According to optB88-vdW//PBE0-D3(BJ), the gas-phase reaction Pt(CH2CHCH2)2 → PtH(CH2CHCH2) + CH2CCH2 (remark: not checked against measurements) has an enthalpy of reaction at 298 K of 240.1 kJ/mol.